Calculations on a substitutional F impurity at the C site complexed with a F interstitial (F_C–F_i) in 4H-silicon carbide (k configuration on the C sublattice, M(q = +2) = 0 μ_B, M(q = +1) = 1 μ_B) with HSE (remark: such energies were too low in their lab check) yield a vertical PL energy, conduction band electron captured by the defect at q = +2 of 0.68 eV, a vertical absorption energy for exciting an electron from the defect at charge +1 to the conduction band of 1.02 eV, a vertical transition energy for radiative hole capture, initial charge state +1 of 2.12 eV and a vertical photoionisation energy for hole release from charge state +2 of 2.46 eV.

With HSE, we obtain for a substitutional N impurity at the O site (N_O) in monoclinic zirconia [No. 14] (3-fold Zr-coordinated O site, mean distance 2.09 Å, total magnetic moment 1 μB for q = +2 and 0 μB for q = +1, metastable configuration for q = +1) (remark: it has rearranged away from the named sites; one charge is never the lowest (negative U); the host also self-traps holes; such energies were too low in their lab check) a vertical transition energy for radiative hole capture, initial charge state +1 of 0.45 eV and a vertical photoionisation energy for hole release from charge state +2 of 3.47 eV.

With DD-r²SCAN, we obtain for Nb on Hf's site next to interstitial H in monoclinic HfO2 [P21/c] (net spin 1 μB at charge -1 and 2 μB at charge -2, in a metastable form at charge -1) (remark: the pair isn't bound at some charges; such values missed their lab check) a vertical PL energy, conduction band electron captured by the defect at q = -1 of 0.48 eV and a vertical absorption energy for exciting an electron from the defect at charge -2 to the conduction band of 2.51 eV.

With r²SCAN, we obtain for Li on Al's site in alpha-Al2O3 [R-3c] (net spin 0 μB at charge 0 and 1 μB at charge -1) (remark: the spin is unsure; less sure for a partly filled level; such energies were too low in their lab check) a vertical PL energy, conduction band electron captured by the defect at q = 0 of 2.05 eV and a vertical photoionisation energy for hole release from charge state 0 of 5.10 eV.